A missing Hf atom in monoclinic HfO2 (space group P21/c, no. 14) (total magnetization (μB): 1 for q = +1, 0 for q = 0) was studied in HISS (remark: the same atoms are lower as another defect; this method missed its lab check), where its transition level above valence band (+1/0) equals 1.26 eV and its transition level below conduction band (+1/0) equals 5.31 eV.

Ga on the C site in zinc-blende SiC was studied in HSE06 (remark: a charge may not be stable; not checked against measurements), where its transition level above valence band (+3/+2) equals 0.01 eV and its transition level below conduction band (+3/+2) equals 2.22 eV.

Interstitial B in α-Si3N4 (space group P31c) was studied in DD-RSH-CAM (remark: a lower state may be missing; this method missed its lab check), where its transition level above valence band (+3/+2) equals 2.31 eV, its transition level below conduction band (+3/+2) equals 4.94 eV, its transition level above valence band (-1/-3) equals 4.83 eV and its transition level below conduction band (-1/-3) equals 2.42 eV.

free-standing 2H-MoS2 monolayer with La at the Mo site was studied in HSE06 (remark: a charge is only barely stable; such values missed their lab check), where its transition level above valence band (+1/0) equals 0.06 eV, its transition level below conduction band (+1/0) equals 2.16 eV and its transition level relative to the vacuum level (+1/0) equals -6.31 eV.

The complex formed by the H interstitial and a native O interstitial in monoclinic ZnGaInO4 (space group P2/m, no. 10) (ordered cations, ground-state configuration in each charge state) was studied in DD-r2SCAN (remark: the pair may not be bound; not checked against measurements), where its transition level above valence band (+2/+1) equals 0.94 eV, its pressure coefficient of the transition level's height above the valence band (+2/+1) equals -39 meV/GPa and its pressure coefficient of the transition level's depth below the conduction band (+2/+1) equals 62 meV/GPa.

Ru on Ga's site in wurtzite GaN (space group P63mc) (in its lowest form at each charge) was studied in HSE06 (remark: the spin is unsure; not checked against measurements), where its transition level above valence band (0/-1) equals 3.01 eV, its pressure coefficient of the transition level's height above the valence band (0/-1) equals 23 meV/GPa and its pressure coefficient of the transition level's depth below the conduction band (0/-1) equals 15 meV/GPa.

Within DD-RSH-CAM, Mg on the Zr site in tetragonal ZrO2 is found to have a transition level above valence band (+2/0) of 1.69 eV, a transition level below conduction band (+2/0) of 4.98 eV, a transition level above valence band (0/-2) of 2.34 eV and a transition level below conduction band (0/-2) of 4.32 eV.

Within r2SCAN, interstitial Cu in amorphous In2O3 (most stable site in each amorphous cell, cell-averaged) (remark: not checked against measurements; a learned potential made the glass; charge or spin leaves the guest in some cells) is found to have a transition level above valence band (+2/+1) of 0.86 eV.

Within DD-r2SCAN, the C interstitial in zinc-blende SiGe (space group F-43m, no. 216) (chemically ordered alloy, most stable configuration at every charge state) (remark: not checked against measurements) is found to have a transition level above valence band (+1/0) of 0.24 eV, a pressure coefficient of the transition level's height above the valence band (+1/0) of -9 meV/GPa and a pressure coefficient of the transition level's depth below the conduction band (+1/0) of -7 meV/GPa.